Computed values

## Al5NiIrRu3 (space group No. 99)
LDA results
density of electronic states g(E) within roughly 0.2 eV on either side of the Fermi level: 0.518 states/eV per atom

## GaIn3As4 (space group No. 139), P = 2 GPa
r2SCAN results
change in cell volume: -2.524 %

## Nb7Ge (space group No. 139)
PBEsol results
density of electronic states g(E) within roughly 0.2 eV on either side of the Fermi level: 1.096 states/eV per atom

## Sn4PdRhBa2 (space group No. 38)
PET-OMat-S (machine-learned potential) results
K0: 49 GPa

## MnCo2Ni (space group P4/mmm)
PET-OMat-S (machine-learned potential) results
K0: 112 GPa

## Y2H2BrI3 (space group No. 187), P3m1 configuration, 15% heteroatomic pairs
CAM-B3LYP results
remark: doubtful: it includes the strain energy of another functional's geometry
ΔE relative to the P3m1 ordered structure (20% unlike pairs): 0.603 meV/atom

## C5H9NO6S (space group No. 2), under uniaxial strain of -1.5% in the [001] direction
LDA results
remark: doubtful
hole eff. mass (directional harmonic avg.): 6.882 m₀

## Pt5SSe4Te5 (space group No. 156)
HSE06+D3(BJ) results
theoretical band gap Eg: 0.00 eV

## C10H4Br4N2 (space group No. 9), P = 4 GPa
r2SCAN+D3(BJ) results
conduction-band effective mass: 2.23 m₀

## Al2TeSe (space group P-6m2)
PBEsol+D3 results
hole eff. mass (directional harmonic avg.): 0.351 m₀

## Al5Cu2NiCo2 (space group No. 8)
vdW-DF2 results
density of electronic states g(E) within roughly 0.2 eV on either side of the Fermi level: 0.535 states/eV per atom

## AgOsSc2 (space group No. 123)
LDA results
density of electronic states g(E) within roughly 0.2 eV on either side of the Fermi level: 0.486 states/eV per atom
mean Fermi speed: 5.325 10⁵ m/s